DFT results

Compound & Symmetry & Case & Functional & Remark & Result \\
\hline
elementary step AlH$_3$I* → AlH$_2$I* + H* on the Al/Cu-terminated η2-CuAl(001) surface, with cell axes ordered b < c < a & - & - & harmonic transition-state theory on optB88-vdW//rev-vdW-DF2 & the same calculation in rev-vdW-DF2 missed its lab check on barriers & log10 of the rate constant of the forward reaction in s⁻¹ at 200 °C 5.9; log10 of the rate constant of the forward reaction in s⁻¹ at 300 °C 7.2; log10 of the rate constant of the forward reaction in s⁻¹ at 400 °C 8.1; common logarithm of the rate constant of the back reaction in s⁻¹ per site, at 300 °C and unit coverages 8.4 \\
InGaZnO4 & P2/m & Al on Zn's site next to Li on Zn's site, with its cations ordered, net spin 1 μB at charge +1 and 0 μB at charge 0 & HISS & - & configuration coordinate displacement ΔQ for the +1/0 transition 4.34 amu^½ Å; largest shift in atomic position between the relaxed +1 and 0 charge states 0.34 angstrom \\
monoclinic ZrO2 & P21/c & Al on Zr's site next to Ge on Zr's site, charge -1, atom: O with 1 Al at 1.92 Å and 2 Zr at 2.13 to 2.17 Å, 1.9 Å from the defect & HSE06 ΔSCF on r2SCAN geometries & such values missed their lab check & ΔE$_B$(O 1s) relative to the same site in the perfect lattice -0.80 eV; O 1s core-level shift with respect to the site-averaged pristine bulk value -0.55 eV \\
zero-bias MIM junction of FE Hf$_{0.5}$Zr$_{0.5}$O$_2$(001) (Pca2_1) with W(110) on both sides & - & 8 cation planes thick, ordered alloy, bcc W strained to fit the film, abrupt single-domain model, polarization counted from cubic fluorite, with Ti in place of the metal of the electrode's first plane at its top interface, at the top electrode & r2SCAN+rVV10 & this method missed its lab check; a band edge is near the Fermi level in r2SCAN+rVV10, so carriers may spill into the film; includes any change in the interface's bonding & effective screening length of the metal–ferroelectric interface 0.075 angstrom \\